Calculated properties

When Zr4VIrGa2 (I4/mmm, tetragonal) is calculated with r²SCAN+rVV10 (remark: doubtful: it includes the strain energy of another functional's geometry), the mixing enthalpy with respect to I4/mmm Zr5IrGa2 and I4/mmm V5IrGa2 is -65.05 meV atom⁻¹.